HSE06 on r²SCAN geometries gives an O atom (neighbours Ga at 1.86 Å (which has 4 O), Ga at 1.87 Å (3 O), Ga at 1.94 Å (4 O); 3.0 Å from the defect) at an O vacancy (charge +1; the missing O was bonded to 1 Ga and 2 Zn; nearest metals Ga at 1.8 Å, Zn at 2.6 Å, Zn at 2.8 Å, In at 3.0 Å and Ga at 3.7 Å) in amorphous InGaZnO4 of low density (4.75 g/cm³) (remark: a learned potential made the glass; this form is never the stable one in HSE06) an integrated s spin density within the atom's PAW sphere of 0.005 electrons and a p-projected spin density integrated over the atomic PAW sphere of 0.053 electrons.
PBEsol predicts that the Al vacancy on Al-terminated L12 Al3Zr(110) (ideal cut, lowest-energy termination) (remark: the same calculation in r2SCAN missed its lab check on pure metals' adatoms) has a migration barrier along [001] of 0.99 eV, an E_a of diffusion ∥ [001], formation energy included, stoichiometric crystal at 300 °C of 1.40 eV, a hopping barrier across [001] of 0.93 eV and an effective diffusion barrier across [001], formation energy plus migration barrier, stoichiometric crystal at 300 °C of 1.34 eV.
r²SCAN on r²SCAN+rVV10 geometries gives a surface Ga atom (bonded to 3 As, and to Cl of the adsorbate; 0.3 Å below the adsorbate-free surface's top heavy atom) beside reacted HCl (split into Cl (on Ga) and H (on As)) on GaAs(110) (clean surface) (coverage 0.74 per nm²) (remark: other products may be lower) a ground-state q_Bader(Ga) of 0.91 e and a QTAIM charge of Ga in the presence of the core hole, including the hole's charge of 0.89 e.
rev-vdW-DF2 gives the reaction RuO* → Ru* + O* on Ru/Si-terminated CsCl-type RuSi(110) (remark: this method puts whole depositions too far uphill) a ΔE_rxn (species adsorbed separately) of -0.24 eV.
DD-r²SCAN predicts that the complex formed by substitutional Au and a F interstitial defect in diamond cubic silicon (space group #227) (net spin 1 μB at charge +1 and 2 μB at charge 0) (remark: it has rearranged away from the named sites; the spin is unsure) has an E(+/0) - E_VBM of 0.34 eV and an E_CBM - E(+/0) of 0.80 eV.
harmonic transition-state theory on RPBE//rev-vdW-DF2 gives the reaction MoH2(Cp)* → MoH(Cp)* + H* on Mo(110) a log10 of the forward rate constant in s⁻¹ at 200 °C of 8.8, a log10 of the forward rate constant in s⁻¹ at 300 °C of 9.5, a log10 of the forward rate constant in s⁻¹ at 400 °C of 10.0 and a log10 of the backward rate constant in site⁻¹ s⁻¹ at 300 °C and unit coverages of 13.1.
detailed balance with unit sticking on RPBE//rev-vdW-DF2 gives RhF5 adsorption on Si-terminated MnP-type RhSi(011), axes ordered b < a < c (remark: the same calculation in rev-vdW-DF2 missed its lab check on binding energies) a lg(k_des/s⁻¹) at T = 200 °C of -39.4, a lg(k_des/s⁻¹) at T = 300 °C of -29.4 and a lg(k_des/s⁻¹) at T = 400 °C of -22.4.
LAK on r²SCAN geometries gives an In atom (neighbours O at 2.04, 2.11, 2.15, 2.17, 2.24 and 2.25 Å; nearest metal Zn at 2.91 Å; 3.69 Å from the defect) at interstitial H (charge 0; as H on metal; nearest metals Zn at 1.7 Å, In at 1.9 Å, In at 3.4 Å, In at 3.5 Å and Zn at 3.6 Å) in amorphous In-Ga-Zn-O (In:Ga:Zn = 3:1:1) (remark: a learned potential made the glass; the structure isn't a minimum in HSE06; the isotropic part lacks core polarization; this form is never the stable one in HSE06) an A_iso(¹¹⁵In) of -61.8 MHz, a principal value of A(¹¹⁵In) with the smallest magnitude of -60.7 MHz, a ¹¹⁵In HFCC (intermediate-magnitude principal component) of -61.4 MHz and a ¹¹⁵In hyperfine coupling tensor principal component (largest in magnitude) of -63.3 MHz.
ωB97M-V//r²SCAN+rVV10 gives Ta(NMe2)5 adsorbed on bare InP(110) (coverage 0.68 per nm², intact) (remark: the same calculation in r2SCAN+rVV10 missed its lab check) an E_ads (negative for stable adsorption) of -1.64 eV.
r²SCAN + T-matrix and Boltzmann transport gives Ga on Ge's site in diamond-cubic Ge (space group Fd-3m) (charge -1, no free-carrier scattering, 1e20 defects/cm³) (remark: this method missed its lab check on dopants that give free carriers) a κ_L (300 K, boundary MFP 20 nm) of 8.34 W m-1 K-1, a κ_L (300 K, boundary MFP 100 nm) of 18.7 W m-1 K-1 and a κ_L (300 K, boundary MFP 1000 nm) of 34.9 W m-1 K-1.
rev-vdW-DF2 gives the surface reaction CH3OH_ads → CH3O_ads + H_ads on Al3Sc(111), Al/Sc termination an O–H distance in the transition state, breaking bond of 1.33 Å, a magnitude of the imaginary frequency at the transition state in the rigid-slab approximation of 1252 cm⁻¹, a net QTAIM charge on the adsorbate in the transition state of -0.73 e and a zero-point vibrational energy correction to the forward reaction barrier of -0.20 eV.
ωB97M-V//r²SCAN+rVV10 gives (dimethylamino)trimethylsilane adsorbed on GaN(0001) with every outermost Ga atom capped, 75% by OH and 25% by H2O (1.05 nm² cell) (remark: not checked against measurements; the polar slab has an unscreened field; the slab has a lower form) an adsorption energy for molecular (undissociated) adsorption, negative if favorable of -0.66 eV.
PW6B95-D3(BJ)//ωB97X-D3(BJ) predicts that the exit-channel complex of the gas-phase MoOF4 + SiCl3 → MoOF3 + SiCl3F abstraction (doublet) (remark: not checked against measurements) has an enthalpy relative to the separated reactants at 298 K of -251.9 kJ/mol.
RPBE on r²SCAN geometries predicts that the recoil ejection of N from the surface of (100) face of ZrN with no adsorbed species (kick along the outward normal to the N atom, which has 5 N-Zr bonds to the surface and is outermost, 0.84 nm² cell at 0 K) (remark: not checked against measurements) has an E_removal (neutral N to infinite separation, unrelaxed) of 7.99 eV.
r²SCAN+rVV10 predicts that one Mo atom on suspended single-layer 1H-WSe2 with two vertically aligned Se vacancies, one per face (remark: this method missed its lab check) has an E_bind at the most favourable binding site, free-atom reference, positive when bound of 3.35 eV, a relative energy of the permeation transition state (reference: isolated atom) of -1.49 eV, an energy at the most stable site relative to bulk Mo of 2.64 eV, a transition-state energy for passing through the sheet, relative to bulk Mo of 4.50 eV, an energy relative to an adatom on the pristine sheet at its deepest site of -2.63 eV and a ΔE_TS for passing through the sheet (ref. adatom on pristine sheet) of -0.77 eV.
HSE06 ΔSCF on r²SCAN+rVV10 geometries gives an O atom (in C12H15HfO; bonded to H and Hf, and to Hf of the surface; donating an H bond to O) of the adsorbed product of the step O-Hf(MeCp)2(OMe)* + H2O → O-Hf(MeCp)2(OH)* + MeOH (earlier: Hf(MeCp)2Me(OMe) binds at O-H and loses Me as CH4) on hydroxylated m-HfO2(-111) with terminal and bridging OH coverages of 2.3 and 2.3 nm⁻² (coverage 0.76 per nm²) (remark: its lab check passed, but had no case like this; the product may have lower forms) an O 1s binding energy (referenced to the vacuum level of the adsorbate-free surface, calibrated to one measured line) of 536.93 eV and a ΔBE(O 1s) vs. the substrate peak of 1.73 eV.
PBEsol gives perovskite-type SrTiO3 ((001) film clamped to the lattice of SrVO3, space group I4cm, pseudocubic axes a ≤ b) (remark: not checked against measurements) a lattice constant a of 3.811 Å, a b of 3.811 Å, a lattice parameter c of 3.986 Å, a volume per formula unit of 57.89 Å³ and an average bond angle at anions shared by neighboring octahedra of 168.8 °.
r²SCAN+rVV10 predicts that polar orthorhombic (Pca21) HfO2 with Ce on 9.38% of the cation sites (stress-free, one quasi-random Hf29Ce3O64 cell, uniform polarization reversal with the polar and spacer layers swapping roles) (remark: not checked against measurements) has a relative energy of the reversed state (initial state = 0, dopants not redistributed) of -0.1 meV per formula unit and a spontaneous polarisation along c, taken as half the switched charge of 50.0 μC/cm2.
B2GP-PLYP-D3(BJ)//ωB97X-D3(BJ) gives the gas-phase dissociative ionization e⁻ + InMe3(NHMe2) → InMe3⁺ + HNMe2 + 2 e⁻ (remark: not checked against measurements) an E_th (thermochemical, 0 K) of 8.79 eV.
r²SCAN+rVV10 predicts that a vacancy of S in free-standing monolayer 1T-HfS2 (remark: a shallow level, mostly set by the cell's size; depends on the cell's size; such values missed their lab check) has an E(2+/+) - E_VBM of 1.03 eV, an E_CBM - E(2+/+) of 0.60 eV, a CTL (+2/+1) w.r.t. vacuum of -5.68 eV, an E(+/0) - E_VBM of 1.39 eV, an E_CBM - E(+/0) of 0.23 eV and a CTL (+1/0) w.r.t. vacuum of -5.31 eV.
harmonic transition-state theory on r²SCAN+rVV10//rev-vdW-DF2 gives the elementary step SiBr* → Br* + Si* on the Si-terminated TaSi2(10-12) slab (remark: the same calculation in rev-vdW-DF2 missed its lab check on barriers; the saddle has no imaginary mode on a rigid slab; an earlier saddle may be higher) a log10 of the forward rate constant in s⁻¹ at 200 °C of 4.7, a log10 of the forward rate constant in s⁻¹ at 300 °C of 6.1, a log10 of the forward rate constant in s⁻¹ at 400 °C of 7.0 and a log10 of the backward rate constant in site⁻¹ s⁻¹ at 300 °C and unit coverages of 4.7.
rev-vdW-DF2 gives solid Cu(C8H14NO)2 (C8H14NO has SMILES CC([O-])=CC(C)=NC(C)C) (molecular crystal, space group C2/c, 2 formula units per primitive cell) (remark: this method missed its lab check on differences between like compounds; this functional's sublimation energies depend on the pseudopotentials) an energy of sublimation in the static-lattice approximation of 126.4 kJ/mol, a latent heat of sublimation at 298 K of 122.5 kJ/mol, an intermolecular cohesive energy (molecules fixed in their crystal conformation) of 131.0 kJ/mol and a molecular relaxation energy (gas-phase minimum minus isolated molecule at its crystal geometry) of -4.6 kJ/mol.
r²SCAN+rVV10//rev-vdW-DF2 predicts that the reaction Ti(CH3CH(CH3)O)4* → Ti(CH3CH(CH3)O)3(CH3C(CH3)O)* + H* on N/Ti-terminated TiN(100) (remark: the same calculation in rev-vdW-DF2 missed its lab check; the barrier may be too low, as DFT didn't follow the whole path) has a barrier height from the adsorbed reactant to the transition state of 1.87 eV and a TS energy vs. gas-phase reactant of -2.73 eV.
r²SCAN+rVV10 predicts that the reaction [C6H15O3Si]* + HfCp(NMe2)3 → NMe2* + [C6H15O3Si]Hf(C5H5)(NMe2)2* (HfCp(NMe2)3 = (cyclopentadienyl)tris(dimethylamido)hafnium) at a full inhibitor layer of trimethoxy(propyl)silane (bound by Si(nPr)(OMe)3 → SiC6H15O3* + ½ H2; 1.9 per nm²) on bare Ru(0001) (1.57 nm² cell) (remark: not checked against measurements) has an energy of the adsorbed products relative to the separated reactants of 0.46 eV.